DFT results

formula, symmetry, method, result
Sn5Se7, P-3m1, r2SCAN+rVV10, density of states within about 0.4 eV of the Fermi level 0.411 states/eV per atom
BiPbF7, "P-1, #2", HISS, mean electron mass 0.88 m_e